Simulation summary

When In2GaP3 (P3m1, no. 156) is calculated with SCAN (remark: doubtful: it includes the strain energy of another functional's geometry), the formation energy per atom is -0.34 eV atom⁻¹.
We ran PBE on Ba2PbSnO6 (Fm-3m, no. 225) and found that its formation energy per atom is -1.92 eV atom⁻¹.
We ran PBE on titanium orthosilicate (P-421m, no. 113) and found that its formation energy per atom is -2.73 eV atom⁻¹.
We ran PBEsol on Au4CuAgSn6 (P3m1, no. 156) and found that its formation energy per atom is -0.16 eV atom⁻¹.
When InGaNSb (P2221, no. 17) is calculated with PBE, the formation energy per atom is 0.22 eV atom⁻¹.
We ran PET-OMat-S (machine-learned potential) on V2SnSiH2 (Pmm2, no. 25) and found that its formation energy per atom is -0.05 eV atom⁻¹.
We ran r2SCAN on Hg4SSeTe2 (P3m1, no. 156) (remark: doubtful) and found that its formation energy per atom is -0.17 eV atom⁻¹.
When Cs4AgInH8 (Cmmm, no. 65) is calculated with r2SCAN+rVV10 (remark: doubtful: it includes the strain energy of another functional's geometry), the formation energy per atom is -0.01 eV atom⁻¹.
When BaHfH6 (C2/m) is calculated with PET-MAD-S 1.6 (machine-learned potential), the formation energy per atom is -0.30 eV atom⁻¹.
We ran RPBE on InGaBP3 (P3m1, no. 156) and found that its formation energy per atom is -0.02 eV atom⁻¹.
When Ga5AlAs3Sb3 (R3, no. 146) is calculated with revPBE (remark: doubtful: it includes the strain energy of another functional's geometry), the formation energy per atom is -0.22 eV atom⁻¹.
When LiSrLaNb3O9 (P3m1, no. 156) is calculated with PBEsol (remark: doubtful: it includes the strain energy of another functional's geometry), the formation energy per atom is -2.92 eV atom⁻¹.